Calculated properties

InCl3 on hydroxylated α-Al2O3(0001) with 15.3 bridging OH per nm², not dissociated, surface concentration 0.73E14 cm-2 by RPBE-D3//r2SCAN+rVV10 (remark: not checked against measurements; counts from the monomer, though the vapour can be largely dimers) → adsorption energy (negative if bound) -2.03 eV
Hf(OiPr)4 adsorbed on amorphous SiO2 with 4.1 F per nm², not dissociated, surface concentration 0.69E14 cm-2 by rev-vdW-DF2//r2SCAN+rVV10 (remark: not checked against measurements; one small patch, and a learned potential made the glass; counts from the monomer, though the vapour can be largely dimers; the surface is metastable, as it has a lower form) → adsorption energy (negative if bound) -1.14 eV
Hf(NEtMe)4 adsorbed on Si(100)-(2×1), with one OH and one H on each dimer, and every OH on the same side of the row, not dissociated, surface concentration 0.42E14 cm-2 by HSE06-D3//r2SCAN+rVV10 (remark: not checked against measurements; at best metastable, as a reacted form is lower in r2SCAN+rVV10) → adsorption energy (negative if bound) -1.10 eV
O3 adsorbed on hydroxylated m-HfO2(-111), 2.3 terminal + 2.3 bridging OH nm⁻², not dissociated, surface concentration 0.76E14 cm-2 by RPBE-D3//r2SCAN+rVV10 (remark: not checked against measurements) → adsorption energy (negative if bound) -0.48 eV
2,2,6,6-tetramethyl-3,5-heptanedione (enol) adsorbed on β-Si3N4(0001) with 6.0 NH2 and 6.0 NH per nm², coverage 0.67 per nm², intact by ωB97M-V//r2SCAN+rVV10 (remark: not checked against measurements) → adsorption energy (negative if bound) -0.79 eV
MoOI4 adsorbed on Mo(321) by r2SCAN+rVV10//rev-vdW-DF2 (remark: the same calculation in rev-vdW-DF2 missed its lab check; some starts fell apart, so it may be short-lived) → adsorption energy (negative if bound) -9.31 eV, formation energy (against Mo(s), HI(g), H2O(g) and H2(g)) -10.20 eV
Ru(EtCp)(dmpd) adsorbed on Ru(0001) precovered with 7.5 NH per nm², 1.59 nm² cell, dmpd: 2,4-dimethylpentadienyl by rev-vdW-DF2 (remark: this method missed its lab check on clean surfaces) → adsorption energy (negative if bound) -0.84 eV